| Crystal | Symmetry | Case | Functional | Remark | Result |
|---|---|---|---|---|---|
| (10-10)-oriented Zr2NbC2N surface | P-3m1 | film 5.6 angstroms in thickness | AM05 | doubtful: it includes the strain energy of another functional's geometry | surface energy 3.6 J/m2 |
| ordered Hf0.5Zr0.5NCl | R3m | sheet, 2 monolayers | PBE+D3(BJ) | - | mean distance to the nearest neighbour 2.326 Å; height between the outermost atoms 15.43 Å; mean spacing of the layers 9.201 Å |